Task: estimate the LAK on r²SCAN geometries result for a Zn atom (bonded to 5 O at 1.92 to 2.42 Å) in amorphous In-Zn-O with In:Zn = 1:5 (defect-free, melt-quenched sample 1) (remark: such values missed their lab check; a learned potential made the glass).
Answer: C_Q (e²qQ/h) of ⁶⁷Zn 17.0 MHz

Task: estimate the ωB97M-V//ωB97X-D3(BJ) result for the gas-phase dissociation AlMe2(OEt)⁻ → AlMe(OEt) + CH3⁻ (remark: not checked against measurements; the ion is at best metastable).
Answer: dissociation energy D_0 3.38 eV

Task: estimate the rev-vdW-DF2 result for SiHF2(ads) → SiF2(ads) + H(ads) on Si-terminated tetragonal MoSi2(112) (remark: this method missed its lab check; no saddle, as the path falls straight to the products).
Answer: maximum energy along the proposed reaction path, relative to the adsorbed reactant 0.37 eV

Task: estimate the HSE06 result for an interstitial H2 molecule in amorphous In-Ga oxide (In:Ga = 1:5) (remark: a learned potential made the glass; not checked against measurements).
Answer: σ(min. single-hop Ea) over void-adjacent sites (H2 migration, q = 0) 0.36 eV and spread (1σ) over sites adjacent to voids in the lowest elementary-step barrier for H2 cleavage into one cation-bound H and a hydroxyl at charge 0 0.22 eV